DFT results

r²SCAN gives Al1 Cr3 Mn2 Se8 (R$\bar{3}$m) (at a temperature of 300 K) a percentage ratio of third-order to harmonic forces under classical thermal sampling of 18, a percentage of the inverse lifetime of heat-carrying phonons due to four-phonon collisions of 5 and a percent of lattice heat conduction due to interband phonon tunneling of 2.
r²SCAN+rVV10 and r²SCAN gives As1 Ba2 Mg1 Sb1 (Cmc2$_{1}$) an elastic tensor component C$_{44}$ of 19.5 GPa, an elastic tensor component C$_{55}$ of 27.1 GPa and an elastic tensor component C$_{66}$ of 24.7 GPa.
r²SCAN predicts that Ca2GaRhO5 (Cmc21) has a static dielectric constant ε$_{0}$ of 14.2.
r²SCAN predicts that N6 Sr3 U1 Zr2 (C2/m) (at a temperature of 600 K) has a frequency below which phonons contribute 50% of κ$_{L}$ in 100 nm grains of 85 1/cm and a frequency below which phonons contribute 90% of κ$_{L}$ in 100 nm grains of 179 1/cm.
HSE06 + SOC predicts that holes in Sc4C3 (I-43d) has a (S²σ/τ)_max at T = 300 K of 7.0 ×10¹⁰ W/(m K² s), a (S²σ/τ)_max at T = 600 K of 18 ×10¹⁰ W/(m K² s) and a (S²σ/τ)_max at T = 900 K of 32 ×10¹⁰ W/(m K² s).
r²SCAN gives Ce1 Hf3 O8 (P1) (remark: signs depend on the cell's orientation) a piezoelectric coefficient e31 of 0.15 C/m², a piezoelectric coefficient e32 of 0.43 C/m², a piezoelectric coefficient e33 of 0.95 C/m², a piezoelectric coefficient e34 of -0.08 C/m², a piezoelectric coefficient e35 of -0.03 C/m² and a piezoelectric coefficient e36 of 0.46 C/m².
r²SCAN gives Ba1 Ge1 Mg3 N4 (Cm) (at a temperature of 600 K) a percentage ratio of third-order to harmonic forces under classical thermal sampling of 22, a percentage of the inverse lifetime of heat-carrying phonons due to four-phonon collisions of 10 and a percent of lattice heat conduction due to interband phonon tunneling of 12.
r²SCAN and r²SCAN+rVV10 gives Ag2 Ba1 Se3 Sn1 Te1 (P1) a high-frequency dielectric constant ε$_{∞}$ of 7.75, a lattice contribution to the permittivity ε$_{latt}$ of 6.96, an optical refractive index of 2.78, a n$_{max}$ − n$_{min}$ of 0.351, an electronic zero-frequency reflectivity R(0) of 0.222 and a high-frequency polarizability α$_{∞}$ of 38.5 Å³ per formula unit.